First-principles data

self-consistent phonons (a learned potential corrected by r²SCAN+rVV10, on DFT's structure as the potential relaxed it when warm) gives HgGe₃Si₄As₂ (#164) a temperature above which the structure is dynamically stable by SCPH with a machine-learning potential corrected to r2SCAN of 0.0 K, a degree of anharmonicity σ at room temperature from SCPH with a machine-learned potential corrected to r2SCAN, neglecting zero-point vibrations of 0.18, a lowest static phonon frequency among unit-cell-doubling modes at room temperature from SCPH using an r²SCAN-corrected interatomic potential of 15 cm⁻¹, a lowest static optical phonon frequency at Γ (SCPH, r²SCAN-corrected potential, 300 K) of 9 cm⁻¹, a static frequency of the softest zone-centre optic mode, when that mode is polar, from SCPH at room temperature using an r²SCAN-corrected interatomic potential of 9 cm⁻¹ and a static ω_min in the supercell (SCPH, r2SCAN-corrected ML potential, T = 300 K) of 9 cm⁻¹.